DFT results

With DFT (PBEsol), we obtain for Sc₄AlRu₃ (Im3̄m, #229) an atomic volume of 16.5 A^3/atom.